amorphous InGaZnO4, Zn atom (bonded to 4 O; 3.66 Å from the defect) at interstitial H (charge -1; as H on metal; nearest metals Zn at 1.6 Å, Zn at 1.7 Å, In at 3.2 Å, In at 3.2 Å and Ga at 3.3 Å)
functional: HSE06 on r²SCAN geometries
remark: such values missed their lab check; a learned potential made the glass; usually not the lowest form at this charge
quadrupole coupling C_Q of ⁶⁷Zn: 38.5 MHz

aqueous [Ni(C2H4N4)(OH)(H2O)4]⁺, octahedral, triplet, ligand bound by 1 ring N, protonated at ring N; ligand, in any protonation state: 3-amino-1,2,4-triazole
functional: B3LYP-D4/C-PCM with 12 explicit outer waters
mean bond length from Ni to the ligand's ring N: 2.077 Å
mean bond length from Ni to hydroxide: 2.060 Å
mean bond length from Ni to water: 2.131 Å
number of hydrogen bonds donated to the outer waters: 9
number of hydrogen bonds accepted from the outer waters: 5

the gas-phase dissociative ionization e⁻ + GaH(OH)2 → Ga(OH)2 + H⁺ + 2 e⁻
functional: ωB97M-V//ωB97X-D3(BJ)
remark: not checked against measurements
thermochemical threshold energy at 0 K: 16.82 eV

bare amorphous HfO₂ substrate, MoCl5 adsorbed on a full inhibitor layer of aniline (bound by aniline → C6H6N* + H*; 1.7 per nm²), 1.19 nm² of surface per supercell
functional: transition-state theory on rev-vdW-DF2//r²SCAN+rVV10
remark: not checked against measurements; one patch of a glass that a learned potential made; with estimated vibrations
Arrhenius activation energy of molecular desorption (400 °C): 2.13 eV
log10 of the rate constant of molecular desorption in s⁻¹ (250 °C): -1.7
log10 of the rate constant of molecular desorption in s⁻¹ (400 °C): 2.9
log10 of the rate constant of molecular desorption in s⁻¹ (550 °C): 5.8

single gas-phase pair of neutral Cd and Hf atoms, zero of energy at infinitely separated atoms, lowest electronic state obtained
functional: scalar-relativistic ωB97M-V
remark: not checked against measurements
interaction energy (0.9 Å apart): 407.0 eV
interaction energy (1 Å apart): 252.7 eV

amorphous 1:2:1 indium-gallium-zinc oxide, In atom (bonded to 6 O; 3.89 Å from the defect) at interstitial H (charge -1; as H on metal; nearest metals Zn at 1.6 Å, Ga at 1.8 Å, In at 3.1 Å, Ga at 3.2 Å and Ga at 3.2 Å)
functional: HSE06 on r²SCAN geometries
remark: such values missed their lab check, which had only other elements; a learned potential made the glass; usually not the lowest form at this charge; the sign means little, as η is near 1
quadrupole coupling C_Q of ¹¹⁵In: 185 MHz

BN (F4̄3m, no. 216), Si-on-N substitution, [defect] = 1×10²⁰ cm⁻³, q = -1, ignoring scattering from mobile carriers
functional: HSE06 (partly with r²SCAN force constants) + T-matrix and Boltzmann transport
remark: the same calculation in r2SCAN missed its lab check on dopants that give free carriers
lattice thermal conductivity at 300 K (with only the defect's mass change): 648 W/(m K)

the gas-phase dissociative ionization e⁻ + Ga(NH2)2 → Ga(NH2) + NH2⁺ + 2 e⁻
functional: B2GP-PLYP-D3(BJ)//ωB97X-D3(BJ)
remark: not checked against measurements
thermochemical threshold energy at 0 K: 12.72 eV

oxygen interstitial (O_i) in amorphous In-Ga oxide with In:Ga = 1:2, charge -2, as an oxide ion, with O bonded to Ga at 1.85 Å, Ga at 1.90 Å, In at 2.36 Å
functional: r2SCAN
remark: a learned potential made the glass
highest harmonic wavenumber of the defect's atoms, with the host held: 586 cm-1
Bader charge of that O: -1.32 e

wurtzite GaN with B on 8.33% of the cation sites, (0001) film at 0% biaxial strain, one quasi-random Ga44B4N48 cell
functional: LDA
remark: not checked against measurements
static permittivity perpendicular to c (at fixed strain): 9.83
static permittivity along c (at fixed strain): 10.93

rutile SnO2 (P42/mnm), N on O's site next to interstitial H, charge +1, spin 1/2, about Cs symmetry, nucleus: Sn with 5 O at 2.02 to 2.24 Å and 1 N at 2.10 Å, 2.1 Å from the atom with the most spin, mean of 2 alike
functional: PBEsol on HSE06 geometries
remark: a lower, rearranged state exists; the isotropic part lacks core polarization
isotropic ¹¹⁹Sn hyperfine coupling a: 401 MHz
axial ¹¹⁹Sn hyperfine coupling b (A∥ = a + 2b): 7.84 MHz

Er-doped polar orthorhombic ZrO₂ (Pca2₁) with Er on 6.25% of cation sites and charge-compensating vacancies on 1.56% of O sites, fully relaxed, one Zr₃₀Er₂O₆₃ SQS, uniform shift-across (SA) switching path through Pbcm, O passing through the cation planes
functional: HSE06 on r²SCAN+rVV10 geometries
remark: 4f levels left out
calculated band gap (at the transition state): 4.60 eV

an isolated pair of neutral H and Hg atoms, lowest electronic state found
functional: scalar-relativistic r²SCAN
highest occupied orbital energy (0.07 Å apart): -2.94 eV
highest occupied orbital energy (0.1 Å apart): -2.95 eV
highest occupied orbital energy (0.125 Å apart): -2.96 eV
highest occupied orbital energy (0.15 Å apart): -2.97 eV
highest occupied orbital energy (0.2 Å apart): -2.98 eV
highest occupied orbital energy (0.25 Å apart): -3.00 eV

thermal ALD of Rh on Rh(111) from Rh(Me-amd)(CO)2, then HI, then H2, doses: 10 Pa for 2 s then 100 Pa for 10 s then 100 Pa for 10 s, with 5 s purges, Me-amd: N,N'-dimethylacetamidinate
functional: a mean-field microkinetic model on r²SCAN+rVV10//rev-vdW-DF2 (worse than guessing on published processes)
remark: this model missed its lab check; the model has no sink for the precursor's carbon, so any that stays limits growth; no sign that the precursor is stable; the slab's lower magnetic state isn't used
highest temperature of the ALD window (scanned from 50 to 400 °C): 300 °C

Si(111), with one F on each top Si atom, etch step (*Si)3SiF + NH3(g) → (*Si)3Si(NH2) + HF(g) (NH3 replacing F), 1.15 nm² cell
functional: r²SCAN+rVV10
remark: not checked against measurements
adsorption energy before reaction (negative if bound): -0.39 eV
reaction energy (from the separated reactants to the separated products): 0.53 eV
reaction energy (from the separated reactants to the adsorbed products, before desorption): 0.13 eV
desorption energy of the gaseous product: 0.40 eV

gaseous SiMe2(OH)2, name: dihydroxydimethylsilane
functional: ωB97X-D3(BJ)
Si-C distance (center to ligand): 1.857 Å
Si-O distance (center to ligand): 1.656 Å
C-Si-C angle: 113 degrees
smallest C-Si-O angle: 105 degrees
largest C-Si-O angle: 112 degrees
O-Si-O angle: 111 degrees